{"formula": "methylated amorphous SiO2 (a model of SiOCH), with 2.8 Si-CH3 and 1.4 OH per nm²", "case": "RuO4 adsorbed on a full inhibitor layer of butylphosphonic acid (bound by BuPO3H2 + OH* → PC4H10O3* + H2O; 0.7 per nm²), 1.45 nm² cell", "xc": "transition-state theory on HSE06-D3(BJ)//r2SCAN+rVV10", "remark": "not checked against measurements; one patch of a glass that a learned potential made; the slab may have a lower form; with estimated vibrations", "Arrhenius E_a for molecular desorption at 250 °C [eV]": 0.36, "base-10 logarithm of the rate constant for desorption of the intact molecule in s⁻¹ at 150 °C": 11.1, "base-10 logarithm of the rate constant for desorption of the intact molecule in s⁻¹ at 250 °C": 11.9, "base-10 logarithm of the rate constant for desorption of the intact molecule in s⁻¹ at 350 °C": 12.4}